First-principles data

One impact of a neutral 8 eV He atom on bare W(100) (incident along the normal, on a line that passes 0.93 Å from W at the top and 1.44 Å from W 1.5 Å below the top, slab at 0 K, depths below the host's highest atom, negative above it) was studied in r2SCAN molecular dynamics (remark: one trajectory, not a mean), where its projectile depth after 19.6 fs equals -0.64 Å, its projectile depth after 23.6 fs equals -0.63 Å, its projectile depth after 32 fs equals -1.17 Å, its projectile depth after 39.1 fs equals -1.97 Å, its projectile depth after 42.5 fs equals -2.39 Å and its projectile depth after 49.4 fs equals -3.24 Å.